Calculated properties

Calculations on thermal ALD of Ru on Ru(0001) from Ru(PhEt)(chd), then H2O (doses: 10 Pa for 2 s then 100 Pa for 10 s, with 5 s purges, PhEt: ethylbenzene, chd: 1,3-cyclohexadiene) with a mean-field microkinetic model on rev-vdW-DF2 (worse than guessing on published processes) (remark: this model missed its lab check; the model has no sink for the precursor's carbon, so any that stays limits growth; self-limited growth) yield a net Ru gain per ALD cycle at a substrate temperature of 400 °C of 2.1 atoms/nm².